crystal & symmetry & functional & θ$_{D}$^el [K] \\
\hline
PbSn$_{3}$S$_{3}$Se & #8 & r2SCAN & 194.9 \\
Zn$_{2}$MgSe$_{3}$ & #156 & PBEsol & 255.8 \\
Pd2P & Fm-3m & SG4 & 296.6 \\
PbAg$_{2}$Cl$_{4}$ & #12 & WC & 122.1 \\
RbMgSb & P4/nmm & PBEsol & 195.2 \\
InZnTi$_{2}$ & #123 & PBEsol & 362.6 \\
Ru$_{2}$MnAs & #225 & PBEsol & 440.0 \\
Cu$_{3}$SbTe$_{4}$ & #12 & MACE-MPA-0 (machine-learned potential) & 147.6 \\
Zn$_{4}$ScMg & #47 & r2SCAN & 377.2 \\
TiIr & Cmcm & HSE06 & 380.1 \\
Cd$_{4}$BeSe$_{5}$ & #82 & PBEsol & 215.1 \\
Ga$_{2}$B$_{4}$N$_{3}$P$_{3}$ & #21 & PET-OMAD-S (machine-learned potential) & 737.4 \\